Calculated properties

compound  symmetry  system  theory  theoretical band gap [eV]  lab value
α-cristobalite SiO2  P41212  +1.5% biaxial strain in the (001) plane  HSE03  7.02  unstrained SiO2 (phase not stated): band gap = 9.0 eV (indirect)
C2 Cd1 Sn1 Ti4  P-6m2, #187  same cell size and shape as Zr₄CdSnC₂  TPSS  0.00  -
WMoS2Se2  -  sheet, +1.5% biaxial strain in its plane  GFN1-xTB (tight binding)  1.44  -
1T-NbTe₂  P-3m1, #164  -3% (0001) biaxial strain  PBE+D3(BJ)  0.00  unstrained NbTe2 (phase not stated): band gap = 0 eV (metallic, no gap)
orthorhombic NaBF₄  -  (001) biaxial strain, ε∥ = +2%, ε⊥ = 0  r2SCAN  8.61  -
Mo1 S3 Se1 W1  P3m1, #156  +1.6% (0001) biaxial strain  PBEsol0  1.48  -
Al1 B3 P4  P-43m, #215  [111] axis strained uniaxially by +1%  GW (G0W0@PBEsol)  1.46  -
Al2 La1 Lu1 O6  Pm, #6  -  PBE  2.22  -
Ag1 Al1 Cu1 Pt1  Pmmm, #47  [010] axis strained uniaxially by +1.6%  LAK  0.00  -
Al1 B2 Ga3 N6  Cm, #8  at 8 gigapascals  PBE  3.07  -
Ni2 Ru3  P-3m1, #164  -  LDA  0.00  -
Al1 Nb1 O8 Zr2  I-4, #82  [001] axis strained uniaxially by -2%  GLLB-SC  5.28  -